Calculated properties

Q: What does r2SCAN meta-GGA give for AgBaErS$_{3}$ (C2/m) (remark: 4f levels left out)?
A: The calculated energy gap is 1.27 eV.

Task: estimate the r2SCAN+rVV10 result for NiO(OH) (Pmn2$_{1}$).
Answer: formation energy -1.12 eV per atom
In experiments on NiO(OH) (phase not stated), the formation enthalpy is -391.2 kJ/mol, or -1.014 eV/atom (298 K).

Task: estimate the r2SCAN meta-GGA result for BaS$_{2}$O$_{7}$ (P$\bar{1}$).
Answer: calculated energy gap 6.37 eV

Task: estimate the HSE06 hybrid DFT result for Hf$_{2}$GeO$_{6}$ (P321).
Answer: calculated energy gap 5.38 eV

Task: estimate the GGA-PBE result for Mn$_{3}$Fe$_{4}$Co$_{2}$Si$_{3}$ (Imm2).
Answer: volumetric mass density 7.46 g/cm³, energy relative to the most stable decomposition products 10 meV atom⁻¹, atomization energy per atom 4.95 eV per atom and total DOS at the Fermi energy 0.75 per eV per atom

Task: estimate the GGA-PBE result for ScRu2Ga (Fm-3m).
Answer: formation energy -0.41 eV per atom

Q: What does HSE06 hybrid DFT give for SrMgSe$_{2}$ (R$\bar{3}$m)?
A: The calculated energy gap is 3.20 eV.

Q: What does r2SCAN meta-GGA give for ScTaO$_{4}$ (Pc)?
A: The total magnetic moment per atom is 0.00 μ_B/atom.

Q: What does r2SCAN+rVV10 give for BiCuSBr2 (Cmcm)?
A: The cell volume per atom is 23.4 Å³/atom.

Q: What does r2SCAN+U give for BeFe$_{2}$O$_{4}$ (C2)?
A: The cell volume per atom is 10.9 Å³/atom.

Task: estimate the r2SCAN meta-GGA result for Zr$_{2}$Ni$_{3}$Si$_{4}$ (Cmce).
Answer: mismatch between the occupied Ni d states and those of Pd 0.42 eV

Task: estimate the r2SCAN meta-GGA result for Mg2SbN3 (Aem2).
Answer: volumetric mass density 4.15 g/cm³, energy relative to the most stable decomposition products 67 meV atom⁻¹ and atomization energy per atom 3.85 eV per atom

Task: estimate the r2SCAN+U result for MnSnWO6 (P42nm).
Answer: cell volume per atom 11.8 Å³/atom

Task: estimate the r2SCAN+U result for LuMoI$_{2}$Cl$_{4}$ (Pmma).
Answer: volumetric mass density 3.94 g/cm³ and energy relative to the most stable decomposition products 53 meV atom⁻¹

Task: estimate the r2SCAN meta-GGA result for Cu2O(PO4) (C2/c).
Answer: current spin polarization P (maximized over direction) 0.0 %, maximal altermagnetic spin-splitting energy 0.00 eV, avg. altermagnetic splitting ΔE$_{avg}$ 0.000 eV and energy of the lowest non-altermagnetic order relative to the lowest altermagnetic order -48.7 meV per magnetic atom

Task: estimate the r2SCAN+U result for delafossite AgCrO$_{2}$ (R$\bar{3}$m).
Answer: energy gain of noncollinear order over the lowest collinear state 0.0 meV per magnetic atom, noncollinear stabilization energy with the crystal structure held fixed 0.0 meV per magnetic atom, noncoplanar energy gain ΔE vs. the lowest collinear or coplanar spin arrangement 0.0 meV per magnetic atom, stabilisation energy of the lowest-energy order found (collinear or non-collinear) with respect to the candidate's own magnetic order 0.0 meV per magnetic atom, net magnetic moment per magnetic atom with unconstrained spin directions 0.00 Bohr magnetons and net magnetization μ₀M with unconstrained spin directions 0.00 T